Calculations on the (100) surface of Ni2CaO5 (Pmmn) (thickness t = 7.2 Å) with PBEsol yield an E_surf of 0.3 J m⁻².
With PET-OMat-S (machine-learned potential), we obtain for the point defect In_Si in AuPdSrSi2 (I-4m2) (sublattice concentration 1/10) a substitution energy of 0.2 eV.
With PBEsol, we obtain for the (10-10) surface of Sn3Ni2IrLa3 (P-62m) (thickness t = 12.8 Å) a DOS within ~0.2 eV of E_F of 0.565 states/eV per atom.
Calculations on In3LiRu8Nb4 (Pm-3m) with PET-MAD-S 1.6 (machine-learned potential) yield a shear modulus (VRH average) of 112.9 GPa, a Hill-averaged Young's modulus of 284.9 GPa, a maximum zone-centre vibrational frequency of the computational cell of 412.6 cm-1, an alloy formation enthalpy from the Fm-3m parent compounds NbRu2Li and NbRu2In of -15.71 meV/atom, a ν_VRH of 0.261 and a longitudinal sound speed in the polycrystalline material of 5.847 km s⁻¹.
With HSE06, we obtain for the (110) surface of RhZr3N (Cmcm) (thickness t = 9.4 Å) (remark: doubtful: it includes the strain energy of another functional's geometry) an E_surf of 2.1 J m⁻².
Calculations on the (100) surface of Ca2B2SiO7 (P-421m) (10.6 Å film) with optB88-vdW yield an EA of 1.7 eV.
Calculations on the (110) surface of Ag7Al3 (Pmm2) (7.1 Å film) with HSE06 yield a theoretical E_g of 0.0 eV.
Calculations on the (010) surface of CrCuBaTe3 (P21/m) (thickness t = 4.2 Å) with PBEsol yield a magnetic moment per atom of 0.5 μB per atom.
Calculations on the (101) surface of body-centered tetragonal Sn (I4/mmm) (thickness t = 15.4 Å) with HSE06 yield a theoretical E_g of 0.0 eV. Experimentally, bulk Sn (α) has a band gap of 0.0 eV (300 K, direct).
With r2SCAN+D3(BJ), we obtain for a 2D slab of Sb3Se4 (C2/m) (2 layers thick) (remark: doubtful: two programs disagree under rev-vdW-DF2) a cleavage energy E_cl of 0.2 J m⁻².
Calculations on Rh3Ti2 (I4/mmm) with rev-vdW-DF2 yield a DOS within ~0.2 eV of E_F of 0.708 states/eV per atom.
With MACE-MPA-0 (machine-learned potential), we obtain for Bi substituting for Mn (site 1 of 2) in Cs2Mn3Se4 (Ibam) (1 in 12) (remark: not the ground state) a substitution energy of 0.9 eV.
With mBEEF, we obtain for the neutral point defect In_P (next to 1 Al, 2 Ga and 1 In) in AlGaIn2P4 (Pc) (32-atom host supercell) (remark: doubtful: the moment doesn't fit the electron count, so bands are partly filled on this k-mesh) a total magnetic moment per cell of 1.333 μB and a maximum local spin moment of 0.211 μB.
Calculations on Sn2Ba3 (P43212) with HSEsol yield a theoretical smallest direct gap of 0.934 eV.
With PET-OMAD-S (machine-learned potential), we obtain for SnAu6Ag2 (Immm) a transverse sound velocity v_t of the polycrystalline aggregate of 1.106 km s⁻¹ and a θ_D from elastic constants of 144.2 K.
With r2SCAN, we obtain for BiZn2Au10 (P-1) a DOS within ~0.4 eV of E_F of 0.320 states/eV per atom.